Calculated properties

formula & symmetry & system & theory & electron affinity χ [eV] \\
\hline
Ga4AlPSb4 & Imm2 & (100)-oriented surface, 8.5 Å thin film & HSE06 hybrid DFT & 4.0 \\